Simulation summary

PET-OMAD-S (machine-learned potential) predicts that the (110) surface of HfMoN2O2 [C2/m] (3.7 Å film) (remark: doubtful: the cells may differ in a second way, such as a distortion that only some of them made, so their differences needn't come from the stated change) has a γ_surf of 0.6 J/m2.

r²SCAN+rVV10 predicts that the (001) surface plane of tetragonal YInN₂ [No. 141] (9.4 Å film) (remark: doubtful: it includes the strain energy of another functional's geometry) has a γ_surf of 1.4 J/m2.

GGA-PBEsol gives the (001) surface plane of orthorhombic ZnAl₂ [No. 71] (4.2 Å film) a γ_surf of 1.1 J/m2.

MACE-MPA-0 (machine-learned potential) gives the (11-20) surface of PtCoSi4 [R-3m] (7.7 Å film) a γ_surf of 1.4 J/m2.

r²SCAN+D3(BJ) predicts that the (112̄0) surface plane of trigonal ordered Cd₀.₅Zn₀.₅Te [No. 156] (11.0 Å film) (remark: doubtful: it includes the strain energy of another functional's geometry) has a γ_surf of 0.3 J/m2.

PET-OMat-S (machine-learned potential) predicts that the (001) surface plane of cubic GaHg [No. 198] (8.6 Å film) has a γ_surf of 0.1 J/m2.

GGA-PBE gives the (001) surface plane of B1 yttrium mononitride (17.2 Å film) a γ_surf of 1.0 J/m2.

GGA-PBEsol gives the (110) surface of LuAu2In [Fm-3m] (9.8 Å film) (remark: doubtful: it includes the strain energy of another functional's geometry) a γ_surf of 1.4 J/m2.